{"compound": "HfNiCuIn", "space_group": "F-43m, no. 216", "system": "(001)-plane biaxial strain: -3%", "method": "DFT (PBEsol)", "calculated band-gap energy [eV]": 0.0}
{"compound": "Zn6SSe4Te", "space_group": "P3m1", "method": "DFT (PBEsol)", "θD from elastic constants [K]": 269.5}
{"compound": "Cu2In", "space_group": "Cmcm, no. 63", "system": "(001)-plane biaxial strain: +1%", "method": "DFT (r2SCAN)", "frequency of the lowest Γ-point optical mode (negative values denote imaginary frequencies) [1/cm]": 71.77}
{"compound": "ordered Ba0.75Sr0.25O", "space_group": "Cmmm, no. 65", "method": "SOGGA", "frequency of the lowest Γ-point optical mode (negative values denote imaginary frequencies) [1/cm]": 48.39, "average ε∞": 4.266, "long-wavelength refractive index n∞ averaged over polarisation directions": 2.066}
{"compound": "WPt5", "space_group": "P2/m", "method": "vdW-DF-cx", "electronic DOS in a window of about ±0.4 eV centered on the Fermi energy [states/eV per atom]": 0.888}
{"compound": "MgSc2Hf", "space_group": "Cmmm", "method": "optB86b-vdW", "volume per atom [Å3/atom]": 23}
{"compound": "ZrNbAl2Ga2", "space_group": "Imm2, no. 44", "method": "PET-MAD-S 1.6 (machine-learned potential)", "speed of sound (shear waves, polycrystal) [km/s]": 3.679, "θD from elastic constants [K]": 479.6}
{"compound": "WMoIrPt", "space_group": "Pmmm, no. 47", "method": "hybrid DFT (HSE06)", "remark": "doubtful: it includes the strain energy of another functional's geometry", "heat of formation [eV per atom]": -0.3}
{"compound": "Sc2SnAs", "space_group": "R-3m", "method": "DFT (r2SCAN)", "frequency of the lowest Γ-point optical mode (negative values denote imaginary frequencies) [1/cm]": 106.9}
{"compound": "RuRhAu2", "space_group": "I-4m2, no. 119", "method": "DFT (r2SCAN)", "heat of formation [eV per atom]": 0.3}
{"compound": "Na2HgSiS4", "space_group": "I-42m", "system": "-4.5% uniaxial strain along [110]", "method": "DFT (PBEsol)", "frequency of the lowest Γ-point optical mode (negative values denote imaginary frequencies) [1/cm]": 37.35}
{"compound": "B2 NiMn", "space_group": "Pm-3m", "method": "mBEEF", "total magnetic moment per atom [μ_B/atom]": 2.4}